r2SCAN meta-GGA gives La2Ti4O11 [C2/m] an E_form of -3.50 eV/atom.

r2SCAN+D4 predicts that GaAlTe₂ [P6̄m2, no. 187] has an E_form of -0.43 eV/atom.

r2SCAN+U gives Ac₂NiFeO₆ [C2/m, no. 12] an E_form of -2.66 eV/atom.

DFT (PBE) gives kagome Fe₃Sn₂ [R3̄m, no. 166] an E_form of 0.01 eV/atom.